DFT results

Q: What does Stillinger-Weber (force field) give for ordered CdS0.2Se0.8 (space group R3m) (remark: without LO-TO splitting)?
A: The highest Γ-point phonon frequency is 358 cm-1.

Task: estimate the GGA-PBEsol result for Ga4AlP4As (space group R3m) (remark: without LO-TO splitting).
Answer: highest Γ-point phonon frequency 445 cm-1

Task: estimate the GGA-PBEsol result for TiSiN2O (space group Cc) (remark: without LO-TO splitting).
Answer: highest Γ-point phonon frequency 947 cm-1

Q: What does GGA-PBEsol give for AuAg6 (space group R-3) (remark: without LO-TO splitting)?
A: The highest Γ-point phonon frequency is 163 cm-1.

Task: estimate the GGA-PBE result for LaIrNiAs2 (space group P4/nmm) (remark: without LO-TO splitting).
Answer: highest Γ-point phonon frequency 250 cm-1

Q: What does PBE+D3(BJ) give for MoSeTe (space group Pm) (remark: without LO-TO splitting)?
A: The highest Γ-point phonon frequency is 318 cm-1.